compound  space group  system  method  remark  result  expt.
cohenite (Fe3C)  -  -  DFT (r2SCAN)  -  formation energy 0.2 eV per atom  formation enthalpy 25.1 kJ/mol (298 K)
rhombohedral KPrO2(0001)/cubic InSb(110) heterostructure  -  -  r²SCAN+rVV10 with HSE06 band edges  4f levels left out  valence offset (film less substrate) -1.36 eV; conduction offset (film less substrate) 3.57 eV  -
ScFe2Si2  Pbcm  (011) surface  DFT (r2SCAN)  -  work function 4.2 eV  -
a-SiO2 covered by Mg3Sr  -  -  DFT (r2SCAN)  a learned potential made the glass  effective work function 2.88 eV; work function of the parted electrode 2.55 eV  -
I41/amd TiO2(101) on Fm-3m UN2(110)  -  -  r²SCAN+rVV10  -  work of separation 1.31 J/m²; shortest distance across 2.10 Å; interface dipole 1.99 eV  -
1L-SrFI/1L-In2Se3-oct  -  -  r²SCAN+rVV10 with HSE06 band edges  this method failed a lab check: barrier for holes  hole barrier from the lower sheet into the upper 0.327 eV  -
hexagonal Ti2AlC(0001)/cubic LaMg(111) interface  -  -  r²SCAN+rVV10  -  work of separation 2.45 J/m²; shortest distance across 2.49 Å; contact potential 2.30 eV  -
hexagonal BN(0001)/hexagonal MoS2(0001) interface  -  -  r²SCAN+rVV10  -  work of separation 0.371 J/m²; shortest distance across 3.22 Å; interface dipole -0.210 eV  -
BaSnS3  Pnma  -  HSE06 with spin-orbit coupling where it matters, at 300 K  -  density-of-states mass of the electrons in HSE06 1.45 mₑ  -
Ni(111)–ZnTiO3(0001) interface  -  -  r²SCAN+rVV10  this method failed a lab check: a work of adhesion's change between two substrates  work of separation 1.25 J/m²; work of adhesion (at most twice the metal's surface energy) 1.25 J/m²; contact angle 120 degrees  -
trigonal Ho2O2Se(0001)/orthorhombic Ta3N5(001) heterostructure  -  -  r²SCAN+rVV10 with HSE06 band edges  4f levels left out  valence offset (film less substrate) 0.716 eV; conduction offset (film less substrate) 1.44 eV  -
Fm-3m Ag(111) on Cmcm Ca3VN3(001), fit 2  -  -  r²SCAN+rVV10 with HSE06 band edges  this method failed a lab check: a barrier's change between two metals on one substrate  electron barrier 0.659 eV; hole barrier 1.25 eV  -
cubic GeTe(100)/hexagonal BN(0001) interface  -  -  r²SCAN+rVV10  -  work of separation 0.339 J/m²; shortest distance across 3.62 Å; interface dipole 0.284 eV  -
monoclinic Ni3Sn4(001)/tetragonal Sr2TiO4(001) interface  -  -  r²SCAN+rVV10  -  shortest distance across 2.14 Å; interface dipole 2.74 eV  -
Ba6SbP3  P21/m  -  DFT (r2SCAN)  -  net magnetic moment 0.0 μB per atom  -
tetragonal InGaP2(100) [zincblende (110)] with a hexagonal Mg(10-11) overlayer  -  -  r²SCAN+rVV10 with HSE06 band edges  this method failed a lab check: a barrier's change between two metals on one substrate  electron barrier 0.904 eV; hole barrier 0.876 eV  -
a-SiO2 covered by Al3Zr  -  -  r²SCAN with HSE06 band edges  a learned potential made the glass; doubtful  hole barrier 5.21 eV  -
Fm-3m KBr(100) on P63mc CdS(10-10)  -  -  r²SCAN+rVV10 with HSE06 band edges  -  valence offset (film less substrate) -1.29 eV; conduction offset (film less substrate) 2.04 eV  -
cubic CaO(100)/wurtzite-derived Mg2PN3(100) heterostructure  -  -  r²SCAN+rVV10 with HSE06 band edges  -  valence offset (film less substrate) -1.44 eV; conduction offset (film less substrate) -1.28 eV  -
α-BaCu2S2(100) with a cubic ThN(100) overlayer  -  -  r²SCAN+rVV10 with HSE06 band edges  this method failed a lab check: a barrier's change between two metals on one substrate  electron barrier 0.937 eV; hole barrier 1.09 eV  -
cubic YB6(111)/hexagonal Mg(0001) interface  -  -  r²SCAN+rVV10  -  work of separation 1.28 J/m²; shortest distance across 2.33 Å; contact potential 0.521 eV  -
1:2 ordered perovskite Ba3MgNb2O9(11-20)/tetragonal HfO2(100) heterostructure  -  -  r²SCAN+rVV10 with HSE06 band edges  -  valence offset (film less substrate) 0.335 eV; conduction offset (film less substrate) -1.71 eV  -
cubic RbBr(100)/cubic CsPbF3(100) interface  -  -  r²SCAN+rVV10  -  work of separation 0.387 J/m²; shortest distance across 2.81 Å; interface dipole 0.925 eV  -
Pt(111)–tetragonal zirconia-type ZrO2(001) interface  -  -  r²SCAN+rVV10 with HSE06 band edges  -  electron barrier 2.01 eV  -